{"compound": "Ta₄N₃", "space_group": "I4/mmm, no. 139", "system": "Zn at an interstitial site (Znᵢ), NaCl-derived structure with ordered structural vacancies", "method": "DFT (r2SCAN)", "q_Bader(Zn) [e]": -1.09, "Zn site moment, m(Zn) [Bohr magnetons]": 0, "trace of the relaxation volume tensor [Å³]": 12.7, "nearest Zn–Ta separation [Å]": 2.33}
{"compound": "Ga-Zn-O in the amorphous phase (Ga:Zn at. ratio 1:1)", "system": "O atom (neighbours Ga at 1.85 Å (which has 4 O), Ga at 1.86 Å (5 O), Zn at 2.00 Å (4 O); 1.65 Å from the defect) at an O vacancy (charge +2; the missing O was bonded to 2 Ga and 1 Zn; nearest metals Zn at 1.8 Å, Ga at 2.0 Å, Ga at 2.4 Å, Ga at 3.0 Å and Zn at 3.2 Å)", "method": "HSE06 on r2SCAN geometries", "remark": "such values missed their lab check; a learned potential made the glass", "C_Q(¹⁷O) [MHz]": 6.15, "η_Q": 0.61}